Calculated properties

At the r2SCAN level, Ga4Co5Te2 (No. 166) shows a formation energy of -0.12 eV/atom.
According to r2SCAN, LiCu2PS4 (Pmn21) has a formation energy of -0.50 eV/atom.
According to r²SCAN+rVV10, Mg4Sn11Te16 (P4/mmm) has a formation energy of -0.42 eV/atom.
According to r2SCAN, Sn3ScCa4 (No. 140) has a formation energy of -0.78 eV/atom.
According to r2SCAN, Ni7Sr14O27 (No. 143) has a formation energy of -2.27 eV/atom.
According to r²SCAN+rVV10, Ag (No. 8) (nonmagnetic calculation) has a formation energy of 0.06 eV/atom.
At the r2SCAN level, BaIr2B2 (I4/mmm) shows a formation energy of -0.60 eV/atom.
According to r2SCAN, Pb3Hf6C4 (No. 187) has a formation energy of -0.78 eV/atom.
At the r2SCAN level, BeCo3Ge2 (No. 187) (nonmagnetic calculation) shows a formation energy of 0.06 eV/atom.
According to PBEsol, MoOsB2 (Imm2) has a formation energy of -0.25 eV/atom.
At the vdW-DF-cx level, AlCsSi3P4 (No. 11) shows a formation energy of -0.37 eV/atom.
At the r2SCAN level, Ba9Sn11O30 (P1) shows a formation energy of -2.36 eV/atom.
According to r2SCAN, Ir2SrB2 (No. 70) has a formation energy of -0.73 eV/atom.
At the r2SCAN level, ScZr2Ta3C6 (C2/m) shows a formation energy of -0.89 eV/atom.
According to r²SCAN+rVV10, W2ZnLa5SrO13Cl5 (No. 2) has a formation energy of -3.09 eV/atom.
At the r2SCAN level, AgZrSb2 (No. 59) shows a formation energy of -0.37 eV/atom.